Formula; Symmetry; Case; Theory; Remark; Result; experiment
RbLaO2; R-3m; -; PBEsol; -; "polycrystalline shear modulus in the Voigt-Reuss-Hill approximation 36.82 GPa; Young's modulus (Voigt–Reuss–Hill average) 94.36 GPa; C11 158.3 GPa; C12 57.12 GPa; C13 33.80 GPa"; -
Ca2Ag2SeTeF2; No. 99; -; r2SCAN+rVV10; -; formation energy from the elements -2.15 eV per atom; -
MgS2; No. 58; -; HSE06; -; lowest optical phonon frequency at Γ (imaginary shown as negative) 91.49 cm^-1; -
SrCrGe; No. 129; -; PBEsol; not the ground state; lowest optical phonon frequency at Γ (imaginary shown as negative) 106.4 cm^-1; -
Sc2InY3N6; No. 164; -; PET-OMAD-S+D3(BJ) (machine-learned potential); -; "lowest optical phonon frequency at Γ (imaginary shown as negative) 79.61 cm^-1; average lattice thermal conductivity at 300 K 10.54 W m-1 K-1; 300 K lattice thermal conductivity (LTC) transverse to the c axis 11.61 W m-1 K-1; lattice thermal conductivity κL along c at 300 K 8.408 W m-1 K-1; orientation-averaged phonon thermal conductivity at 300 K for isotopically pure material 10.54 W m-1 K-1"; -
MnHfF6; P-1; -; PBEsol; doubtful; harmonic average of the effective mass of holes over crystal directions 1.764 m0; -
ordered Si0.5Ge0.5; No. 186; -; r2SCAN; -; calculated Eg (direct) 0.988 eV; -
Au4SnSb; No. 123; -; PET-OMat-S (machine-learned potential); -; B0 92 GPa; -
HfSe3; P21/m; -; LDA; -; V/N 22.2 Å^3/atom; -
AgAlSnS4; No. 82; -; r2SCAN; -; "crystal density 3.746 g cm⁻³; nearest-neighbor distance averaged over all atoms 2.325 Å; lattice constant a 5.787 Å; lattice constant c 10.11 Å; average distance d_avg from S to the 3 nearest atoms 2.412 Å"; -
KRbIn2As2O; No. 8; -; PBEsol; -; lowest optical phonon frequency at Γ (imaginary shown as negative) 64.99 cm^-1; -
ordered Ti0.25Zr0.75S0.25Se1.75; No. 156; under biaxial strain of +1% in the (0001) plane; r2SCAN+D3(BJ); -; "strain energy Es 2.120 meV per atom; average in-plane stress (tensile positive) 1.381 GPa"; -
Ag2ZnSiTe4; No. 82; -; r2SCAN; -; V/N 29.9 Å^3/atom; -
BaRhO6I; No. 149; +6.75% [11-20]/[0001] shear strain; r2SCAN; -; "nearest-neighbor distance averaged over all atoms 2.003 Å; shortest I nearest-neighbour distance 1.911 Å; longest I–neighbour distance in the first coordination sphere 1.916 Å"; -
Cu2CdSiSTe2Se; No. 8; -; PBEsol; doubtful: the gap is so narrow that the bands may be inverted; electron effective mass m* 0.08 m0; -
In3Ga3Sb4As2; P3m1; -; PBEsol; -; "C44 21.26 GPa; VRH Poisson's ratio 0.277; theoretical Vickers hardness (Hv, empirical model) 3.928 GPa; polycrystalline longitudinal elastic wave velocity vl 3.883 km/s; S-wave velocity of the polycrystalline material 2.158 km/s; ΘD (elastic) 231.6 K"; -
ordered Mg0.5Cd2.5Ir2Ag; No. 139; -; r2SCAN; -; "density of electronic states g(E) within roughly 0.4 eV on either side of the Fermi level 0.475 states/eV per atom; highest zone-center phonon frequency of the computed cell 292.1 cm^-1; mixing energy relative to Mg3Ir2Ag and Cd3Ir2Ag in the P4/mmm structure -9.736 meV per atom"; -
ordered PbS0.4Se0.6; No. 139; under biaxial strain of +1.5% in the (001) plane; GW (G0W0 from HSE06); -; calculated bandgap energy 0.88 eV; -
SrCo2In2; No. 139; -; PBEsol; without LO-TO splitting; highest phonon wavenumber at q = 0 (without LO–TO splitting) 298 cm^-1; -
Na2TeBr4I2; I4/m; -; HSE06; -; calculated bandgap energy 2.04 eV; -
LiPd2H; Fd-3m; -; LDA; -; V/N 14.3 Å^3/atom; -
Ti6Ga2O; No. 164; -; r2SCAN+D3(BJ); -; formation energy from the elements -1.01 eV per atom; -
ordered HgSe0.4Te0.6; No. 119; -; PBEsol; doubtful: two programs disagree under PBEsol; "average lattice thermal conductivity at 300 K 0.670 W m-1 K-1; 300 K lattice thermal conductivity (LTC) transverse to the c axis 0.714 W m-1 K-1; orientation-averaged phonon thermal conductivity at 300 K for isotopically pure material 0.671 W m-1 K-1"; HgSe0.4Te0.6 (alloy, zincblende, F-43m): thermal conductivity 0.58 W/(m K) (polycrystal, 293 K, lattice part)
LaAgW2O8 (silver lanthanum double tungstate); No. 82; -; HSE06; -; calculated bandgap energy 4.87 eV; -
WO3 (tungstia); No. 113; under biaxial strain of -0.75% in the (100) plane; PET-OMat-S (machine-learned potential); doubtful; lowest optical phonon frequency at Γ (imaginary shown as negative) 25.79 cm^-1; -
LaAuSe2; No. 12; under biaxial strain of -1% in the (001) plane; rMS-RPBEl; -; V/N 32.0 Å^3/atom; -
ordered W0.5Mo1.5Nb; No. 38; -; r2SCAN+SOC; -; V/N 16.4 Å^3/atom; -
Cs2SeN2; No. 166; -; BEEF-vdW; -; V/N 34.2 Å^3/atom; -
Li4CdN2; R-3m; -; HSE06; -; calculated bandgap energy 1.42 eV; -
B20 RuGe; No. 198; under biaxial strain of +0.75% in the (111) plane; r2SCAN; -; V/N 14.4 Å^3/atom; -
Ga5NP3As; No. 44; -; r2SCAN; -; calculated Eg (direct) 0.878 eV; -
AuAlS2; No. 84; -; GW (G0W0 from HSE06); -; calculated Eg (direct) 5.170 eV; -